We ran B1WC on SiGeBi2Te6 (P31m) (remark: doubtful: it includes the strain energy of another functional's geometry) and found that its energy of mixing from SiBiTe3 and GeBiTe3 in the P-31m structure is -0.179 meV/atom.